1. decomposition of surface-bound CHOH to surface-bound HCO and hydrogen adatom on Ru(10-15): rev-vdW-DF2 (remark: this method missed its lab check) Ea from the adsorbed reactant 0.62 eV
2. reaction Al(CH3CH(CH2)CH3)(iPr-amd)* → Al(CH3CH(CH2)CH3)* + iPr-amd* on Al-terminated θ-CuAl2(001), iPr-amd: N,N'-diisopropylacetamidinate: optB88-vdW//rev-vdW-DF2 (remark: the same calculation in rev-vdW-DF2 missed its lab check; the saddle has no imaginary mode on a rigid slab; DFT didn't follow the whole path) Ea from the adsorbed reactant 1.16 eV
3. decomposition of adsorbed NH2NH to adsorbed NH2 and adsorbed NH on the Mo(111) surface: rev-vdW-DF2 (remark: this method missed its lab check) Ea from the adsorbed reactant 0.35 eV
4. SiCl3CH3* → CH3* + SiCl3* on Si-terminated PtSi(011) (lattice parameters b < a < c): rev-vdW-DF2 (remark: this method missed its lab check) Ea from the adsorbed reactant 1.63 eV, TS energy vs. gas-phase reactant 1.22 eV
5. the reaction CHCCHCO* → CHCCHC* + O* on Rh(111): rev-vdW-DF2 (remark: this method missed its lab check) Ea from the adsorbed reactant 1.66 eV, TS energy vs. gas-phase reactant -2.46 eV
6. the reaction Ti(CH3CH(CH3)O)3* → Ti(CH3CH(CH3)O)2* + CH3CH(CH3)O* on Al-terminated Al3Ti(110): rev-vdW-DF2 (remark: this method missed its lab check) Ea from the adsorbed reactant 0.96 eV
7. the reaction HCl* → Cl* + H* on Al/Ni-terminated NiAl(110) precovered with 8.5 Cl per nm², 0.94 nm² cell: optB88-vdW//rev-vdW-DF2 (remark: the same calculation in rev-vdW-DF2 missed its lab check on clean surfaces' barriers; the barrier may be too high, as the path starts above the reactants' lowest state) Ea from the adsorbed reactant 1.11 eV, ETS − E(separately adsorbed products) 0.92 eV, TS energy vs. gas-phase reactant 0.92 eV, transition-state destabilization relative to the clean surface, both energies referenced to the gas (positive = less stable) 1.00 eV
8. Al(N(CH3)2)2Cl → Al(N(CH3)2)Cl + N(CH3)2 (all species adsorbed, Al3Ta(110), Al termination): RPBE//rev-vdW-DF2 Ea from the adsorbed reactant 0.96 eV, TS energy vs. gas-phase reactant -0.60 eV
9. the reaction SiBrI* → SiI* + Br* on Si-terminated C49-TiSi2(021) (axes a < c < b): r2SCAN+rVV10//rev-vdW-DF2 (remark: the same calculation in rev-vdW-DF2 missed its lab check; the surface itself rearranges) Ea from the adsorbed reactant 0.22 eV
10. CH3CH* → CH3* + CH* on the Si-terminated HfSi(210) surface (b < c < a): optB88-vdW//rev-vdW-DF2 (remark: the same calculation in rev-vdW-DF2 missed its lab check) Ea from the adsorbed reactant 1.48 eV
11. reaction MoI* → Mo* + I* on Mo/N-terminated β-Mo2N(001): RPBE//rev-vdW-DF2 Ea from the adsorbed reactant 0.10 eV
12. CH3NC(CH3)NCH2* → CH3NC(CH3)NCH* + H* step on ruthenium/silicon-terminated CsCl-type RuSi(110): r2SCAN+rVV10//rev-vdW-DF2 (remark: the same calculation in rev-vdW-DF2 missed its lab check) Ea from the adsorbed reactant 0.68 eV, TS energy vs. gas-phase reactant -1.79 eV